Fe5CoGe6 (P2/m), neutral Ge vacancy (next to 2 Co and 4 Fe), 24-atom cell / DFT-r2SCAN / mean outward shift of the defect site's first shell of neighbours 0.007 Å / largest shift of a host atom 0.246 Å
yttrium scandium hafnium nitride YSc2Hf3N6 (C2/m, no. 12), neutral hafnium vacancy (site 2 of 2), 36-atom cell / DFT-r2SCAN / mean outward shift of the defect site's first shell of neighbours 0.157 Å / largest shift of a host atom 0.180 Å
ordered Sn0.0625Ge0.1875Si0.75 (Cm, no. 8), neutral tin-on-germanium antisite (site 3 of 3), 48-atom cell / DFT-r2SCAN / mean outward shift of the defect site's first shell of neighbours 0.136 Å / largest shift of a host atom 0.145 Å
Ca2Ag3Ga4Al (P-4m2), neutral Al-on-Ca antisite, 30-atom cell / DFT-r2SCAN / mean outward shift of the defect site's first shell of neighbours -0.023 Å / largest shift of a host atom 0.882 Å